Task: estimate the r2SCAN+rVV10 result for C8H18Cl6N10P6 (space group P-1).
Answer: formation energy -0.36 eV atom⁻¹

Task: estimate the r²SCAN result for SnFe4Sb12 (space group Im-3, No. 204).
Answer: formation energy 0.09 eV atom⁻¹